Formula & System & Theory & Remark & Result \\
\hline
bare TiN(100) & reaction TiCl3* → TiCl2* + Cl* (further dissociation; following TiCl4 → TiCl3* + Cl*; the grafted Ti is bonded to one N of the surface), 1.16 nm² cell & r²SCAN+rVV10 & - & zero-point correction to the activation barrier -0.01 eV; ZPE contribution to the reaction energy ΔE -0.01 eV \\
H/Si(100)-(2×1) with one H at each end of every dimer & reaction Si-H* + AlEt3 → Si-Et* + AlHEt2 (ligand's swap with surface hydrogen), cell area 1.18 nm² & r²SCAN+rVV10 & - & zero-point energy correction to the activation barrier from the adsorbed state 0.04 eV; change in zero-point energy from the separated reactants to the transition state 0.04 eV; vibrational zero-point contribution to the adsorption energy ΔE$_{ads}$ in the pre-reaction complex 0.00 eV; zero-point contribution to the reaction energy, with reactants and products each at infinite separation -0.01 eV \\
otherwise clean GaSb(110) surface & reaction PH2* → PH* + H* (decomposition of an adsorbed fragment; the group's H moves to a surface Sb atom that is three or more bonds from its site, and its P atom bonds to a surface Ga atom that is two bonds from its site) at two bonded surface atoms (Ga-PH2 and Sb-H), 1.58 nm² supercell & r²SCAN+rVV10 & the surface rearranged as it relaxed & zero-point correction to the activation barrier -0.09 eV; ZPE contribution to the reaction energy ΔE -0.04 eV \\
(110)-oriented germanium in which every top surface atom carries one H atom & etch step (*Ge)(*GeH)Ge(OH)2 + H2O(g) → (*Ge)Ge(OH)3 + *GeH2 (H2O breaking the Ge-Ge chain bond; once the site has reacted with 1 H2O), cell area 1.36 nm² & r²SCAN+rVV10 & - & ZPE correction to the activation energy from the adsorbed state -0.15 eV; ΔE$_{ZPE}$ of the transition state vs. separated reactants -0.05 eV; ZPE(adsorbed reactant state) − ZPE(separated reactants) 0.1 eV; ZPE(product) − ZPE(separated reactants) 0.01 eV \\